Crystal & System & Method & Remark & Result \\
\hline
rutile TiO2 with 1 Ga for Ti and 1 interstitial H in 8 formula units & lowest arrangement found, stress-free, space group P1, the ideal rutile cell's axes a ≤ b, single domain at 0 K and fixed strain & PBEsol & the same calculation in r2SCAN+rVV10 missed its lab check; the cell is polar, so this may be a frozen ferroelectric's response; undoped rutile TiO2 comes out much too soft & effective dielectric constant along the b axis over a ±1 MV/cm field range 137; induced polarization along b at 1 MV/cm (stiffer sense) 11.57 μC/cm²; dielectric energy density at 1 MV/cm applied in the less easily polarised sense of the b axis 4.73 J/cm³; b-axis polarisation at 1 MV/cm relative to zero field (softer sense) 12.58 μC/cm²; energy storage density at 1 MV/cm along b, in the softer direction 5.57 J/cm³ \\
the gas-phase ion-pair formation e⁻ + Ir(CO)2(NO) → Ir(CO)2⁻ + NO⁺ + e⁻ & - & PBE0-D3(BJ)//ωB97X-D3(BJ) & not checked against measurements & thermodynamic threshold (T = 0 K) 9.71 eV \\